Calculated properties

| compound | symmetry | case | theory | net magnetic moment [μB/atom] |
|---|---|---|---|---|
| lithium manganese fluoride LiMnF4 | P21/c | (010) facet, 11.6 Å slab | HSE06 | 0.7 |
| BaVF6 | R-3 | - | TASK | 0.1 |